Calculations on single Ca atom on freestanding 1T-HfSe₂ monolayer with one Se vacancy in the top Se layer (at the transition state for passing through) with r²SCAN+rVV10 yield a height above the sheet's mid-plane of -0.07 Å, a Bader charge of Ca of 1.39 e, a shortest Ca-Se distance of 2.60 Å, a shortest Ca-Hf distance of 3.05 Å and a deformation energy of the sheet of 3.89 eV.

Calculations on a free-standing (0001) film of 7 cation layers cut from α (corundum, R-3c) Al2O3 (indexed on a 4.8 × 4.8 × 13.0 Å cell, 2×2 cell, bare, doped with 1 Ga for Al per 78 Å² cell, dopants in the outermost cation layer) with r²SCAN+rVV10 (remark: not checked against measurements) yield a mean change on doping in the bond vectors of cation layer 7 (counted from the face near the dopants) of 0.00 Å.

With r2SCAN meta-GGA, we obtain for the Be_Ga–F_N center in wurtzite GaN [#186] (net spin 1 μB at charge 0 and 0 μB at charge -1) (remark: one charge is never the lowest (negative U); from an extrapolated curve; such barriers missed their lab check, and real ones can be far lower) a classical capture barrier from the configuration-coordinate curves (hole capture at charge -1) of 0.40 eV.

With r²SCAN on HSE06 geometries, we obtain for a defect pair of a scandium atom occupying a silicon lattice site and a vanadium atom occupying a silicon lattice site in 4H-SiC (4H polytype, charge -1, spin 1/2, on the quasi-cubic site of Si and the quasi-cubic site of Si, about C1 symmetry, nucleus: Si with 4 C at 1.82 to 1.89 Å, 3.14 Å from the atom with the most spin) a net spin on the atom (in its Voronoi cell) of 0.012 electrons.